Simulation summary

[PBEsol ΔSCF on r²SCAN+rVV10 geometries] dried amorphous SiO2, with strained, exposed Si and 1.4 free OH per nm², surface O atom (bonded to Si, and to Mo of the adsorbate; 0.2 Å below the adsorbate-free surface's top heavy atom) beside reacted MoOCl4 (inserted into a surface Si-O bond), coverage 0.69 per nm² (remark: its lab check passed, but had no case like this; one small patch, and a learned potential made the glass; the surface is metastable, as it has a lower form; other products may be lower): core-level O 1s binding energy (from the vacuum level of the adsorbate-free surface, calibrated to one measured line) = 537.51 eV, core-level O 1s binding-energy shift (relative to the substrate's own line) = -0.66 eV
[PBEsol ΔSCF on r²SCAN+rVV10 geometries] hydroxylated monoclinic HfO2(-111), with 2.3 terminal OH and 2.3 bridging OH per nm², surface O atom (bonded to 3 Hf, and to W of the adsorbate; 1.1 Å below the adsorbate-free surface's top heavy atom) beside intact adsorbed WF6, coverage 0.76 per nm² (remark: its lab check passed, but had no case like this): core-level O 1s binding energy (from the vacuum level of the adsorbate-free surface, calibrated to one measured line) = 536.11 eV, core-level O 1s binding-energy shift (relative to the substrate's own line) = 0.76 eV